{"formula": "Ca₃LaTe₄", "sg": "Cmmm", "xc": "PET-OMAD-S (machine-learned potential)", "mean atomic volume [Å³ per atom]": 32}
{"formula": "Rh4Zn3Sb", "sg": "I4/mmm", "xc": "GGA-PBEsol", "E_form [eV atom⁻¹]": -0.5}
{"formula": "SiH₂Br₂", "sg": "C2/c", "xc": "r²SCAN+D3(BJ)", "mean atomic volume [Å³ per atom]": 22}
{"formula": "Pt₅InGe", "sg": "P4/mmm", "xc": "HSE06 hybrid DFT", "mean atomic volume [Å³ per atom]": 16}
{"formula": "ZrNb₄N₅", "sg": "C2/m", "xc": "PET-OMat-S (machine-learned potential)", "incompressibility [GPa]": 266}
{"formula": "GaAl₄BSb₆", "sg": "P3m1", "xc": "HSEsol", "remark": "doubtful: the gap is so narrow that the bands may be inverted", "electron band mass [m_e]": 0.08}
{"formula": "Cs2MoBr5I", "sg": "I4mm", "xc": "r2SCAN meta-GGA", "magnetization M [μ_B/atom]": 0.2}
{"formula": "Fe₉Co₂Pd", "sg": "P4/mmm", "xc": "r2SCAN meta-GGA", "elastic stiffness coefficient c13 [GPa]": 143.5, "elastic stiffness coefficient c33 [GPa]": 278.6, "elastic stiffness coefficient c44 [GPa]": 122.5, "largest local spin magnetic moment μ_spin [μB]": 3.033, "ν (Hill average)": 0.288, "longitudinal acoustic velocity (polycrystalline average) [km s⁻¹]": 6.048}